When the (10-11) surface of Nb6Mn7 [R-3m] (12.4 Å film) is calculated with r²SCAN (remark: doubtful), the total magnetic moment per atom is 0.90 μ_B/atom.
We ran WC on tellurium at the arsenic position (TeAs) in Zn$_2$Si$_2$P$_3$As [#5] (1 in 4) and found that its theoretical largest eigenvalue gap in the neighborhood of the Fermi level is 0.897 eV and its theoretical energy gap between occupied and unoccupied states is 0.000 eV.
When Mg3IrZn8 [P3m1] is calculated with r²SCAN, the unit-cell parameter a is 5.033 angstrom and the c-axis length is 8.175 angstrom.
We ran HSE06 on iron at the cobalt position (FeCo) (site 1 of 2) in tavorite-type LiCoSO$_4$F (1 in 4) (remark: doubtful) and found that its theoretical largest eigenvalue gap in the neighborhood of the Fermi level is 3.365 eV.
We ran mBEEF on the ScRh$_2$Si (100) surface [#139] (8.2 Å film) (remark: doubtful: it includes the strain energy of another functional's geometry) and found that its γ$_{surf}$ is 1.59 J/m2.
We ran LDA on a neutral antimony antisite on the indium site (SbIn) (next to 1 As and 3 Sb) in In$_2$Al$_4$AsSb$_5$ [#1] (24-atom cell, from the pure elements) (remark: doubtful: it includes the strain energy of another functional's geometry) and found that its defect formation energy is 1.26 eV.
We ran HSE06 on Li$_2$In$_4$Bi$_2$Se$_3$S [#5] and found that its theoretical electronic band gap is 0.00 eV.
When SnGeSi [#74] is calculated with GAM, the density of electronic states g(E) within roughly 0.2 eV on either side of the Fermi level is 0.033 states/eV per atom.